Q: What does GFN1-xTB (tight binding) give for SiGe [R-3m] (on the lattice of SiSn)?
A: The elastic constant C44 is 26.67 GPa.

Q: What does GGA-PBE give for Al2PN [R3m] (remark: doubtful)?
A: The elastic constant C44 is 53.04 GPa, the Poisson's ratio (Hill average) is 0.316, the Vickers hardness (empirical estimate) is 7.033 GPa, the longitudinal speed of sound in a polycrystal is 8.023 km/s, the transverse speed of sound in a polycrystal is 4.163 km/s and the elastic Debye temperature is 559.0 K.

Q: What does PET-OMat-S+D3(BJ) (machine-learned potential) give for hexagonal MoSeTe [P$\bar{6}$m2]?
A: The elastic constant C44 is 21.52 GPa and the Poisson's ratio (Hill average) is 0.240.

Q: What does MACE-MPA-0 (machine-learned potential) give for trigonal Cu$_3$ZnS$_4$ [P3m1]?
A: The elastic constant C44 is 18.05 GPa, the Poisson's ratio (Hill average) is 0.359, the longitudinal speed of sound in a polycrystal is 4.902 km/s, the transverse speed of sound in a polycrystal is 2.298 km/s and the elastic Debye temperature is 290.8 K.

Q: What does GGA-PBE give for cubic LiIrIn$_2$ [Fm$\bar{3}$m]?
A: The elastic constant C44 is 68.15 GPa, the Poisson's ratio (Hill average) is 0.332, the longitudinal speed of sound in a polycrystal is 3.906 km/s, the transverse speed of sound in a polycrystal is 1.958 km/s and the elastic Debye temperature is 252.5 K.

Q: What does PET-OMat-S (machine-learned potential) give for IrCu [P-6m2]?
A: The elastic constant C44 is 48.49 GPa.

Q: What does GGA-PBEsol give for cubic TiN [Fm$\bar{3}$m] (constrained to the TiC lattice)?
A: The elastic constant C44 is 159.3 GPa, the Poisson's ratio (Hill average) is 0.204, the longitudinal speed of sound in a polycrystal is 9.361 km/s, the transverse speed of sound in a polycrystal is 5.706 km/s and the elastic Debye temperature is 874.2 K.
Measurements on unstrained TiN (B1, Fm-3m) find a Debye temperature of 636 K (calorimetric, computed per mole of metal atoms only, low-temperature specific heat). Measurements on unstrained TiN (Fm-3m) find a Poisson's ratio of 0.22 (ceramic), a longitudinal speed of sound of 9.4 km/s (Brillouin scattering) and a transverse speed of sound of 5.72 km/s (Brillouin scattering). Measurements on unstrained TiN (cubic, Fm-3m) find a C44 of 170 GPa.

Task: estimate the PET-OMat-S (machine-learned potential) result for trigonal Pb$_3$CGe$_2$ [P3m1].
Answer: elastic constant C44 17.65 GPa, Poisson's ratio (Hill average) 0.323, longitudinal speed of sound in a polycrystal 2.932 km/s, transverse speed of sound in a polycrystal 1.499 km/s and elastic Debye temperature 163.4 K

Task: estimate the rev-vdW-DF2 result for trigonal ordered TiS$_{0.5}$Se$_{1.5}$ [P3m1].
Answer: elastic constant C44 4.98 GPa and Poisson's ratio (Hill average) 0.313

Q: What does LDA give for 1T-HfSe2 [P-3m1]?
A: The elastic constant C44 is 21.15 GPa.

Q: What does EAM (force field) give for tetragonal Co$_2$NiPt [I4/mmm]?
A: The elastic constant C44 is 91.95 GPa, the Poisson's ratio (Hill average) is 0.366, the longitudinal speed of sound in a polycrystal is 4.559 km/s, the transverse speed of sound in a polycrystal is 2.098 km/s and the elastic Debye temperature is 309.7 K.

Q: What does GGA-PBE give for cubic CoPdSi [F$\bar{4}$3m]?
A: The elastic constant C44 is 43.51 GPa, the Poisson's ratio (Hill average) is 0.347, the longitudinal speed of sound in a polycrystal is 5.716 km/s, the transverse speed of sound in a polycrystal is 2.766 km/s and the elastic Debye temperature is 385.0 K.